DFT results

At the PBEsol level, a neutral Ti-on-Mo antisite in TiNbRuMo (space group F-43m) (32-atom cell, from the pure elements) shows a defect formation energy of -0.74 eV.
According to PBE, the (110) face of cubic ScN (16.0 Å thick film) has a mean distance to the nearest neighbour of 2.165 Å, a distance between the film's outermost nuclei of 14.14 Å and a shortest distance between two atoms of 2.103 Å.
According to PBE, the (11-20) face of Hg2ZnS2Se (space group P3m1) (6.2 Å thick film) has a surface energy of 0.17 J/m2.
At the r2SCAN level, the (010) surface of Al3P2As (space group Imm2) (5.9 Å film) (remark: doubtful: it includes the strain energy of another functional's geometry) shows a surface energy of 1.08 J/m2.
According to r2SCAN+D4, Al2TeSe (space group P-6m2) has an energy of formation of -0.60 eV/atom.
At the PET-OMat-S (machine-learned potential) level, Hf2NP (space group R-3m) shows an energy of formation of -1.40 eV/atom.
At the PBE level, the (001) surface of LiAlO2 (space group P41212) (6.3 Å film) shows an electron affinity of 2.58 eV.
At the SevenNet-l3i5 (machine-learned potential) level, GaAlTeO6 (space group P-421m) shows a bulk modulus of 183 GPa.
At the PBE level, a (010) slab of FeB (thickness: approx. 7 Å) shows a work function of 4.80 eV.
According to r2SCAN+D4, trigonal Te (space group P3_121) has a computed smallest direct gap of 0.354 eV. As measured, it has a band gap of 0.33 eV (298 K).
According to mBJ, substitutional Bi on the Sn site (BiSn) (site 1 of 2) in HfSn2GeO8 (space group Cmm2) (sublattice concentration 1/4) (remark: doubtful) has a net spin moment of the cell of 0.500 μB and a largest spin moment on one atom of 0.080 μB.
At the PBE0@PBE level, the (010) face of Al4PAs3 (space group Cm) (4.0 Å thick film) shows an ionization energy of 6.58 eV.